Calculations on In5Te (space group #164) with r2SCAN+rVV10 yield a K_0 of 41 GPa.
Calculations on Zn23Cr7HfGeN32 (space group #8) with DFT (r2SCAN) yield a K_0 of 164 GPa.
Calculations on LiZn5Ni24O30 (space group #12) with r2SCAN+U yield a K_0 of 205 GPa.
Calculations on Cu3TaPdTe4 (space group #215) with r2SCAN+rVV10 yield a K_0 of 74 GPa.
Calculations on Zr3Sb (space group #86) with DFT (r2SCAN) yield a K_0 of 112 GPa.
With DFT (r2SCAN), we obtain for Zr2WC3 (space group C2/m) a K_0 of 277 GPa.
With DFT (r2SCAN), we obtain for Ti2Mo2Rh2C2N (space group P63mc) a K_0 of 268 GPa.
With DFT (r2SCAN), we obtain for Cu2SiO3 (space group P63/m) a K_0 of 57 GPa.